Calculated properties

r2SCAN predicts that orthorhombic Sc3GaO6 in Cmc21, No. 36 (at T = 600 K) has a median free path (heat carriers) of 8.2 nm, a median speed (heat carriers) of 3.9 km/s and a median lifetime (heat carriers) of 1.8 ps.